Calculated properties

With PBEsol, we obtain for ordered Ge0.375Si0.625 (space group No. 156) a calculated minimum direct band gap of 0.518 eV.
With PBE, we obtain for Ta3VO10 (space group Amm2) (+1.5% biaxial strain in the (100) plane) a calculated minimum direct band gap of 1.779 eV.
Calculations on F2 O1 Ti1 (space group No. 123) (at p = 3 GPa) with LDA yield a calculated minimum direct band gap of 2.058 eV.
Calculations on RbLaTi2O6 (space group P4/mmm) with PBE0 yield a calculated minimum direct band gap of 4.104 eV.